Simulation summary

(100) tetragonal BaFeRhP2 surface [I-4m2], 3.8-Å-thick slab
functional: GGA-PBEsol
remark: doubtful
spin polarisation in the vicinity of the Fermi level: -14.61 %

tetragonal ordered Cd0.875Zn0.125O [P4/mmm], copper incorporated on the cadmium sublattice (site 3 of 4), 1/14 substitution
functional: r²SCAN
spin polarisation in the vicinity of the Fermi level: -59.37 %

Mg2FeGa3 [Cmcm], (010) surface, 8.5 Å film
functional: GGA-PBEsol
remark: doubtful
spin polarisation in the vicinity of the Fermi level: -30.33 %

(11-20) rhombohedral Co2Ag2Cu surface [R3m], 8.0-Å-thick slab
functional: vdW-DF-C09
remark: doubtful
spin polarisation in the vicinity of the Fermi level: -64.79 %

Sr3Fe2O7 [I4/mmm], H substituting for O (site 1 of 3), 1 in 28
functional: GGA-PBEsol
remark: doubtful
spin polarisation in the vicinity of the Fermi level: -40.17 %

orthorhombic CuAl2O4 [Fddd], nickel incorporated on the copper sublattice, 1/4 substitution
functional: r²SCAN
spin polarisation in the vicinity of the Fermi level: -96.21 %
net spin magnetization integrated over the cell: 5 Bohr magnetons
largest local magnetic moment (spin contribution): 1.829 Bohr magnetons

tetragonal GdTe2 [P4/nmm]
functional: GGA-PBEsol
spin polarisation in the vicinity of the Fermi level: -84.19 %
largest local magnetic moment (spin contribution): 6.734 Bohr magnetons

(101) tetragonal MnAu4Ag surface [P4/mmm], 12.5-Å-thick slab
functional: WC
remark: not the ground state; doubtful
spin polarisation in the vicinity of the Fermi level: -17.79 %

CuTl2PbN6O12 [Fmmm], neutral Cu-on-Tl antisite, 44-atom cell
functional: TM
remark: doubtful: the average over energy may be far from the value at the Fermi level itself, and can even change the other way
spin polarisation in the vicinity of the Fermi level: -46.36 %

tetragonal Co3Ni4Al7 [P4mm], iron incorporated on the aluminum sublattice (site 1 of 7), x_Fe = 14.3%
functional: v2-sregTM
spin polarisation in the vicinity of the Fermi level: -17.07 %
largest local magnetic moment (spin contribution): 2.912 Bohr magnetons

tetragonal CeNi2Ge2 [I4/mmm]
functional: GGA-PBEsol
spin polarisation in the vicinity of the Fermi level: 13.29 %
largest local magnetic moment (spin contribution): 0.183 Bohr magnetons

cubic perovskite SrFeO3 [Pm-3m], niobium incorporated on the strontium sublattice, 1/8 substitution
functional: MVS
remark: doubtful
spin polarisation in the vicinity of the Fermi level: 53.52 %

V3RuRh4 [Amm2], Mn substituting for V (site 1 of 3), 1 in 12
functional: r²SCAN+rVV10
spin polarisation in the vicinity of the Fermi level: 5.23 %
largest local magnetic moment (spin contribution): 3.628 Bohr magnetons

(10-10) trigonal Ba3FeSb2O6 surface [P-3m1], 15.0-Å-thick slab
functional: r²SCAN
remark: not the ground state; doubtful
spin polarisation in the vicinity of the Fermi level: -42.56 %

cubic Ca3AlO [Pm-3m], iron incorporated on the aluminum sublattice, x_Fe = 12.5%
functional: GAM
remark: doubtful
spin polarisation in the vicinity of the Fermi level: -22.76 %
net spin magnetization integrated over the cell: 1.254 Bohr magnetons

tetragonal HfTiCo2Cu2Al2 [P-4m2], neutral hafnium vacancy, supercell of 32 atoms
functional: r²SCAN
remark: doubtful
spin polarisation in the vicinity of the Fermi level: -5.62 %
largest local magnetic moment (spin contribution): 1.401 Bohr magnetons

Ti2Sn [P63/mmc], Er substituting for Sn, 25% Er
functional: MVS
spin polarisation in the vicinity of the Fermi level: 2.62 %
net spin magnetization integrated over the cell: 2.062 Bohr magnetons
largest local magnetic moment (spin contribution): 3.444 Bohr magnetons

SrCuO2, thin film exposing the (100) face, ≈9 Å thick, Cu → Zn substitution at the outermost Cu sites
functional: r²SCAN
remark: doubtful
spin polarisation in the vicinity of the Fermi level: -38.65 %

cubic VCo2Ga [Fm-3m], iridium incorporated on the cobalt sublattice, x_Ir = 6.25%
functional: GGA-PBEsol
spin polarisation in the vicinity of the Fermi level: 37.96 %
net spin magnetization integrated over the cell: 15.93 Bohr magnetons
largest local magnetic moment (spin contribution): 0.976 Bohr magnetons

Mo2NiAl5 [P4/mmm], W substituting for Mo (next to 12 Al), 1 in 8
functional: r²SCAN
spin polarisation in the vicinity of the Fermi level: -48.21 %
largest local magnetic moment (spin contribution): 0.530 Bohr magnetons

tetragonal RuPt12Pd3 [P4/mmm], nickel incorporated on the platinum sublattice (site 4 of 5), 1/24 substitution
functional: GGA-PBEsol
spin polarisation in the vicinity of the Fermi level: -1.44 %

rhombohedral Ti4MnSe8 [R-3m], lead incorporated on the titanium sublattice (site 2 of 2), 1/16 substitution
functional: r²SCAN
remark: doubtful
spin polarisation in the vicinity of the Fermi level: 42.08 %
net spin magnetization integrated over the cell: 25.53 Bohr magnetons

orthorhombic FePtPdNi5 [Amm2], zinc incorporated on the platinum sublattice, 1/4 substitution
functional: GGA-PBEsol
remark: doubtful: the average over energy may be far from the value at the Fermi level itself, and can even change the other way
spin polarisation in the vicinity of the Fermi level: -47.05 %

tetragonal Sr2NiH5 [I4mm], neutral hydrogen vacancy (site 2 of 2), supercell of 32 atoms
functional: r²SCAN
spin polarisation in the vicinity of the Fermi level: 22.30 %
net spin magnetization integrated over the cell: 2.972 Bohr magnetons
largest local magnetic moment (spin contribution): 0.708 Bohr magnetons